Computed values

When 2H delafossite cuprous chromite is calculated with r²SCAN+U with the gap of HSE06, with independent particles, the film extinction coefficient at 193 nm is 1.32 and the n_film(193 nm) is 2.02.

We ran r²SCAN+rVV10 with the gap of HSE06, with independent particles on Ga₄Sb₃As (I4̄2m, #121) and found that its film extinction coefficient at 193 nm is 2.67, its n_film(193 nm) is 1.09 and its thickness needed to block 193 nm light to OD 3 is 41 nm.